DFT results

* Bi in the Mo Σ17 (530)[001] symmetric tilt GB (bcc), 1 solute atom per 0.87 nm²: RPBE (remark: only its sign in r2SCAN was checked against measurements) Rice-Wang change in the work of separation per solute atom (negative if embrittling) (solute left where the cleavage finds it) -2.16 eV
* Pd at the Cu Σ11 (332) symmetric tilt GB with [1-10] tilt axis (fcc), 1 solute atom per 1.20 nm²: PBEsol (remark: only its sign in r2SCAN was checked against measurements) Rice-Wang change in the work of separation per solute atom (negative if embrittling) (solute left where the cleavage finds it) 0.15 eV
* Sb at the coincidence-site-lattice (CSL) interface of Cu(111) and trigonal Ta<sub>2</sub>N(0001) with Ta termination, one solute per 0.72 nm² of interface, lattice-matched at 13:9 surface cells with a 13.9° twist, mismatch strain of -1.2% and -1.2% taken up by Ta<sub>2</sub>N: r2SCAN (remark: this method missed its lab check; an idealized interface, with no sites tried inside the Ta2N; the conductor would break within itself first) Rice-Wang change in the work of separation per solute atom (negative if embrittling) (solute on the Ta2N fracture surface) -2.57 eV, change in the work of separation per area (solute on the Ta2N fracture surface) -0.57 J/m²
* vanadium at the coincidence-lattice interface of molybdenum (110) with the titanium-terminated (111) face of TiN, one solute per 0.98 nm² of interface, lattice-matched at 14:13 surface cells with a 0.8° twist, mismatch strain of 0.2% and -2.7% taken up by TiN: PBEsol (remark: the same calculation in r2SCAN missed its lab check; an idealized interface, with no sites tried inside the TiN) Rice-Wang change in the work of separation per solute atom (negative if embrittling) (solute on the Mo fracture surface) -0.13 eV
* Ta substituting on the Si site at the (211) twin interface in C11b-type WSi<sub>2</sub>, 1 solute atom per 0.85 nm²: r2SCAN (remark: not checked against measurements) Rice-Wang change in the work of separation per solute atom (negative if embrittling) (solute left where the cleavage finds it) 1.34 eV, change in the work of separation per area (solute left where the cleavage finds it) 0.25 J/m², free-surface segregation energy from a substitutional site in bulk WSi2 (negative if bound) (solute left where the cleavage finds it) -1.77 eV
* Sn at the coincidence interface of Cu(111) with two sheets of 2H-MoS2, one solute atom per 1.04 nm², matched at 19:12 surface cells, rotated by 6.6°, MoS2 strained by -0.2% and -0.2%: r2SCAN+rVV10 (remark: the same calculation in r2SCAN missed its lab check; an idealized interface, with no sites tried inside the MoS2; includes a transfer of charge that parted faces wouldn't have) Rice-Wang change in the work of separation per solute atom (negative if embrittling) (solute on the MoS2 fracture surface) 1.79 eV, change in the work of separation per area (solute on the MoS2 fracture surface) 0.28 J/m²
* niobium at the coincidence-lattice interface of rhodium (111) with the oxygen-terminated (0001) face of α-quartz SiO<sub>2</sub>, one solute per 0.81 nm² of interface, lattice-matched at 13:4 surface cells with a 13.9° twist, mismatch strain of -1.5% and -1.5% taken up by SiO<sub>2</sub>: PBEsol (remark: the same calculation in r2SCAN missed its lab check; an idealized interface, with no sites tried inside the SiO2; may depend strongly on the coverage; the fracture surfaces are metastable; the bare oxygen-rich face may have a lower form) Rice-Wang change in the work of separation per solute atom (negative if embrittling) (solute on the Rh fracture surface) 1.98 eV
* Ti→Ru substitution at the coincident-site-lattice interface of C54 TiSi<sub>2</sub>(001) and two-layer graphene, one solute atom per 0.59 nm² of interface, 1:4 surface-cell coincidence, in-plane rotation of 0.1°, in-plane strains of -2.8% and -3.4% in the graphene, a the shortest and c the longest lattice vector: rev-vdW-DF2 (remark: the same calculation in r2SCAN missed its lab check; an idealized interface, with no sites tried inside the graphene; the fracture surfaces are metastable) Rice-Wang change in the work of separation per solute atom (negative if embrittling) (solute on the TiSi2 fracture surface) -0.21 eV
* Sn at the Σ5 (001) twist grain boundary in fcc Ir, one solute atom per 0.74 nm²: PBEsol (remark: only its sign in r2SCAN was checked against measurements) Rice-Wang change in the work of separation per solute atom (negative if embrittling) (solute at its most stable site on either fracture surface) -2.05 eV
* Cl at the Cu(111)/Mo(110) coincidence interface, area per solute 1.11 nm², surface cell ratio 10:8, relative rotation 5.3°, residual Mo strain 0.3% / -1.7%: PBEsol (remark: the same calculation in r2SCAN missed its lab check; an idealized interface, with no sites tried inside the Mo; the conductor would break within itself first) Rice-Wang change in the work of separation per solute atom (negative if embrittling) (solute on the Cu fracture surface) -3.07 eV
* interstitial H at the (10-12) twin boundary in WC-type TaN, one solute atom per 0.69 nm²: r2SCAN (remark: not checked against measurements) Rice-Wang change in the work of separation per solute atom (negative if embrittling) (solute left where the cleavage finds it) -0.78 eV, change in the work of separation per area (solute left where the cleavage finds it) -0.18 J/m², free-surface segregation energy from an interstitial site in bulk TaN (negative if bound) (solute left where the cleavage finds it) -2.09 eV
* Sb substituting for Si at the coincidence NiSi<sub>2</sub>–TiN interface (Si-terminated NiSi<sub>2</sub>(111), Ti-terminated TiN(111)), one solute per 0.88 nm² of interface, lattice-matched at 7:12 surface cells with a 10.9° twist, mismatch strain of -2.8% and -2.8% taken up by TiN: r2SCAN (remark: this method missed its lab check; an idealized interface, with no sites tried inside the TiN; the conductor would break within itself first) Rice-Wang change in the work of separation per solute atom (negative if embrittling) (solute on the NiSi2 fracture surface) -1.52 eV, change in the work of separation per area (solute on the NiSi2 fracture surface) -0.28 J/m²
* Si at the Σ11 (332)[1-10] symmetric tilt grain boundary in bcc W, one solute atom per 0.94 nm²: RPBE (remark: only its sign in r2SCAN was checked against measurements) Rice-Wang change in the work of separation per solute atom (negative if embrittling) (solute left where the cleavage finds it) -0.98 eV
* P at the coherent Cu(111)/bilayer h-BN interface, one solute per 0.66 nm² of interface, lattice-matched at 1:1 surface cells with a 0° twist, mismatch strain of 0.7% and 0.7% taken up by BN: RPBE+D4 (remark: the same calculation in r2SCAN missed its lab check; an idealized interface, with no sites tried inside the BN; includes a transfer of charge that parted faces wouldn't have) Rice-Wang change in the work of separation per solute atom (negative if embrittling) (solute on the BN fracture surface) 4.96 eV
* Ti substituted on the Al sublattice at the Al-terminated θ-CuAl<sub>2</sub>(001) ‖ TiN(001) coincidence interface, one solute per 0.72 nm² of interface, lattice-matched at 1:4 surface cells with a 0° twist, mismatch strain of 0.3% and 0.3% taken up by TiN: PBEsol (remark: the same calculation in r2SCAN missed its lab check; an idealized interface, with no sites tried inside the TiN) Rice-Wang change in the work of separation per solute atom (negative if embrittling) (solute on the TiN fracture surface) 3.63 eV
* Cl substitution for Si at the Si-terminated NiSi<sub>2</sub>(111) ∥ O-terminated α-quartz SiO<sub>2</sub>(0001) CSL interface, one solute per 0.88 nm² of interface, lattice-matched at 7:4 surface cells with a 19.1° twist, mismatch strain of 2.4% and 2.4% taken up by SiO<sub>2</sub>: RPBE (remark: the same calculation in r2SCAN missed its lab check; an idealized interface, with no sites tried inside the SiO2; the partner has distorted; the conductor would break within itself first; the bare oxygen-rich face may have a lower form) Rice-Wang change in the work of separation per solute atom (negative if embrittling) (solute on the NiSi2 fracture surface) -1.61 eV
* O at the Cu(111)/W(110) coincidence interface, area per solute 1.11 nm², surface cell ratio 10:8, relative rotation 5.3°, residual W strain -0.3% / -2.3%: RPBE (remark: the same calculation in r2SCAN missed its lab check; an idealized interface, with no sites tried inside the W; the conductor would break within itself first) Rice-Wang change in the work of separation per solute atom (negative if embrittling) (solute on the W fracture surface) -2.67 eV
* H at the Au Σ11 (113) symmetric tilt GB with [1-10] tilt axis (fcc), 1 solute atom per 0.71 nm²: r2SCAN (remark: only its sign was checked against measurements) Rice-Wang change in the work of separation per solute atom (negative if embrittling) (solute left where the cleavage finds it) -0.50 eV, change in the work of separation per area (solute left where the cleavage finds it) -0.11 J/m²
* Si at the Al Σ11 (332) symmetric tilt GB with [1-10] tilt axis (fcc), 1 solute atom per 1.12 nm²: r2SCAN (remark: only its sign was checked against measurements) Rice-Wang change in the work of separation per solute atom (negative if embrittling) (solute at its most stable site on either fracture surface) -0.16 eV, change in the work of separation per area (solute at its most stable site on either fracture surface) -0.02 J/m²
* substitutional W (for Al) at the Al<sub>3</sub>Sc/wurtzite-AlN (111)/(000-1) coincidence interface, AlN N-terminated, one solute per 1.16 nm² of interface, lattice-matched at 4:13 surface cells with a 13.9° twist, mismatch strain of 3.2% and 3.2% taken up by AlN: r2SCAN (remark: this method missed its lab check; an idealized interface, with no sites tried inside the AlN; the conductor would break within itself first; the fracture surfaces are metastable) Rice-Wang change in the work of separation per solute atom (negative if embrittling) (solute on the Al3Sc fracture surface) 0.81 eV, change in the work of separation per area (solute on the Al3Sc fracture surface) 0.11 J/m²
* substitutional Sb on the Si sublattice at the metastable tetragonal MoSi<sub>2</sub>(110)/O-terminated α-quartz SiO<sub>2</sub>(0001) coincidence interface, one solute per 1.59 nm² of interface, lattice-matched at 9:7 surface cells with a 19° twist, mismatch strain of 4.4% and 4% taken up by SiO<sub>2</sub>: RPBE (remark: the same calculation in r2SCAN missed its lab check; an idealized interface, with no sites tried inside the SiO2; the partner has distorted; the clean interface may be only metastable; the conductor would break within itself first; the fracture surfaces are metastable; the bare oxygen-rich face may have a lower form) Rice-Wang change in the work of separation per solute atom (negative if embrittling) (solute on the MoSi2 fracture surface) -1.64 eV
* Si at the coincidence interface of Ir(111) with bcc Ta(110), one solute atom per 0.77 nm², matched at 6:5 surface cells, rotated by 19.5°, Ta strained by 0.8% and -1.3%: r2SCAN (remark: this method missed its lab check; an idealized interface, with no sites tried inside the Ta; the conductor would break within itself first) Rice-Wang change in the work of separation per solute atom (negative if embrittling) (solute on the Ta fracture surface) -0.09 eV, change in the work of separation per area (solute on the Ta fracture surface) -0.02 J/m²
* fcc Rh Σ3(112)[1-10] symmetrical tilt grain boundary with Hf solute, 1 solute atom per 0.71 nm²: RPBE (remark: only its sign in r2SCAN was checked against measurements) Rice-Wang change in the work of separation per solute atom (negative if embrittling) (solute at its most stable site on either fracture surface) 0.02 eV
* Zr at the Mo(110)/Si-terminated 3C-SiC(111) coincidence interface, one solute per 0.84 nm² of interface, lattice-matched at 6:5 surface cells with a 19.5° twist, mismatch strain of 2.3% and 0.2% taken up by SiC: r2SCAN (remark: this method missed its lab check; an idealized interface, with no sites tried inside the SiC; includes a transfer of charge that parted faces wouldn't have) Rice-Wang change in the work of separation per solute atom (negative if embrittling) (solute on the SiC fracture surface) 0.87 eV, change in the work of separation per area (solute on the SiC fracture surface) 0.17 J/m²